First-principles data

titanium vanadium oxide Ti₃VO₈ [Cm], under biaxial strain of +1% in the (001) plane | PBEsol | d_max from V to its first coordination shell: 2.098 Å | perpendicular strain ε_⊥ along the (001) normal: -0.767 %
hafnium titanium vanadium oxide Hf₂TiVO₈ [Cm], under biaxial strain of +1.2% in the (001) plane | PBEsol | d_max from V to its first coordination shell: 1.664 Å | perpendicular strain ε_⊥ along the (001) normal: -0.686 %
W2TiVO8 [Immm] | PBE (remark: not the ground state) | d_max from V to its first coordination shell: 2.014 Å
tantalum vanadium oxide Ta₃VO₁₀ [Pm] | PBEsol | d_max from V to its first coordination shell: 2.042 Å
intermetallic V₁₂AlSn₃ [Pmmm], at 10 gigapascals | r²SCAN | d_max from V to its first coordination shell: 3.011 Å | change in cell volume: -5.049 %
VW2MoSi8 [P2/m], +2% biaxial strain in the (010) plane | r²SCAN | d_max from V to its first coordination shell: 2.640 Å | perpendicular strain ε_⊥ along the (010) normal: -0.605 %
Pt2Mo-type VNi₂, under biaxial strain of -0.5% in the (100) plane | r²SCAN | d_max from V to its first coordination shell: 2.517 Å | perpendicular strain ε_⊥ along the (100) normal: 0.466 %
VSn₃S₆Se₂ [P2/m], under biaxial strain of +1.6% in the (001) plane | PBE+D3(BJ) | d_max from V to its first coordination shell: 2.502 Å | perpendicular strain ε_⊥ along the (001) normal: -2.419 %
titanium vanadium silicide Ti₃VSi₄ [Pmmm], under biaxial strain of +3% in the (010) plane | PBE | d_max from V to its first coordination shell: 2.794 Å | perpendicular strain ε_⊥ along the (010) normal: -4.526 %
Sc₂TaVAl₂As₂ [Pm], at 6 gigapascals | PBEsol | d_max from V to its first coordination shell: 2.830 Å | change in cell volume: -4.375 %
titanium niobium vanadium nitride Ti₃Nb₂VN₆ [Amm2], under biaxial strain of +3% in the (001) plane | r²SCAN | d_max from V to its first coordination shell: 2.161 Å | perpendicular strain ε_⊥ along the (001) normal: -1.600 %
VPtTe4 [P2/m], -1.2% biaxial strain in the (001) plane | PBEsol | d_max from V to its first coordination shell: 2.704 Å | perpendicular strain ε_⊥ along the (001) normal: 1.259 %